[rev-vdW-DF2] CH3CH2I adsorbed on Ru(0001) already carrying 4.9 C2H5 adsorbates per square nanometre, cell cross-section 1.02 nm^2 (remark: the layer has a lower arrangement that the search missed; the search may have missed a lower arrangement of the layer): d(I_ads–Ru_surf), shortest = 2.77 Å, longest carbon-hydrogen bond length in the adsorbate = 1.10 Å, d_C–C of the adsorbed species = 1.51 Å, C-I bond length of the adsorbed species = 2.35 Å